DFT results

Q: What does r2SCAN+U and HSE06 give for lithium vanadyl arsenate [Pnma, No. 62]?
A: The electronic permittivity is 3.51, the ionic permittivity is 6.43, the refractive index is 1.87, the birefringence is 0.123, the reflectance below the gap is 0.093 and the electronic polarisability is 9.88 Å³ per formula unit.

Task: estimate the r2SCAN meta-GGA result for CaInAlF6 [P312, No. 149].
Answer: electronic permittivity 2.31, ionic permittivity 11.1, refractive index 1.52, birefringence 0.011, reflectance below the gap 0.043 and electronic polarisability 11.0 Å³ per formula unit